Crystal, Symmetry, Functional, Result
Br6 H1 Mo1 Tl1, #5, r2SCAN+U+rVV10, effective mass of holes in the a direction 2.5 mₑ; b-axis hole effective mass 3.1 mₑ; m_h* (⊥ ab plane) 36 mₑ
Hf1 Ni1 Ru1 Zn1, #47, DFT (r2SCAN), Fermi-level density of states 0.17 per eV per atom
Al2 Ga1 Sr1 Zn1, #107, DFT (r2SCAN), Al 3p orbital occupancy per atom 2.5; occupied Al 3p band center relative to the Fermi level -3.25 eV
Cu1 La1 Te2, #113, r2SCAN+rVV10, mean atomic volume 31.9 Å³/atom
Ag1 Co2 F12, #2, r2SCAN + SOC, MAE density 0.10 MJ/m³; magnetic anisotropy energy (MAE) 0.058 meV per magnetic atom; magnetic anisotropy field H_K 0.45 T; magnetic hardness parameter √(K/(μ₀M_s²)) 0.62; theoretical limit of the magnetic energy product (BH)_max 67 kJ/m³; spin-only magnetisation 0.58 T
F4 Ir1, #19, DFT (r2SCAN), second-order elastic constant C44 43.3 GPa; second-order elastic constant C55 32.2 GPa; second-order elastic constant C66 22.0 GPa
MgInSn6, P4/mmm, DFT (r2SCAN), average atomic basin volume of magnesium from Bader analysis 8.3 Å^3; average atomic basin volume of indium from Bader analysis 25.2 Å^3; average atomic basin volume of tin from Bader analysis 29.5 Å^3
Ba2CoBr6, P21/c, r2SCAN+U+rVV10, ⟨q_Bader⟩(Ba) 1.57 e; ⟨q_Bader⟩(Co) 1.13 e; ⟨q_Bader⟩(Br) -0.71 e